| Formula | Space group | Case | Theory | Remark | Phonon heat conductivity at a temperature of 200 K [W/(m K)] | Phonon heat conductivity at a temperature of 400 K [W/(m K)] | Phonon heat conductivity at a temperature of 600 K [W/(m K)] |
|---|---|---|---|---|---|---|---|
| carbon | Fd-3m | chromium at a substitutional site, charge state +1, 1 unpaired electron, free-carrier scattering neglected, defect concentration 1 × 10²⁰ cm⁻³ | r²SCAN + T-matrix and Boltzmann transport | this method missed its lab check on dopants that give free carriers; leaves out scattering by the defect's spin or reorientation; rough, as its electronic state depends on the k-points; sensitive to a small gap between the defect's levels | 751 | 424 | 380 |
| 4H-silicon carbide | - | manganese replacing silicon, orientation-averaged, quasicubic silicon position in the 4H lattice, net charge -1, 4 unpaired e⁻, defect conc. 1 x 10^20 cm^-3, free-carrier scattering not included | PBEsol (partly with r²SCAN force constants) + T-matrix and Boltzmann transport | the same calculation in r2SCAN missed its lab check on dopants that give free carriers; the defect's scattering is probably a little low; leaves out scattering by the defect's spin or reorientation; rough, as its electronic state depends on the k-points; rough, as an atom is too loosely held to be harmonic; sensitive to a small gap between the defect's levels | 97.9 | 74.3 | 59.9 |
| alpha-gallium oxide | R-3c | nickel replacing gallium, charge state -1, 2 unpaired electrons, free-carrier scattering neglected, defect concentration 1 × 10²⁰ cm⁻³, directionally averaged | r²SCAN + T-matrix and Boltzmann transport | this method missed its lab check on dopants that give free carriers; the defect's scattering is probably a little low; leaves out scattering by the defect's spin or reorientation | 27.5 | 11.6 | 7.47 |
| indium gallium zinc oxide | R3m | arsenic interstitial, modeled as ordered, 1 x 10^20 defects per cm^3 of charge +3, ignoring phonon scattering by free carriers, mean over all directions | PBEsol (partly with r²SCAN force constants) + T-matrix and Boltzmann transport | the same calculation in r2SCAN missed its lab check on dopants that give free carriers; the defect's scattering is probably a little low; the real, disordered material conducts heat much less well; rough, as an atom is too loosely held to be harmonic | 16.6 | 9.52 | 6.88 |